DFT results

Crystal; System; Theory; ECN(Ge); Average bond length of Ge [Å]; ECN(Hf); Average bond length of Hf [Å]; ECN(Zr); Average bond length of Zr [Å]
monoclinic (P21/c) Hf0.5Zr0.5O2 with Ge on 6.25% of the cation sites; clamped to the polar phase's (001) plane at +2% biaxial strain, in its own lowest orientation, one quasi-random Hf15Zr15Ge2O64 cell; r2SCAN+rVV10; 5.5; 1.918; 6.5; 2.121; 6.5; 2.130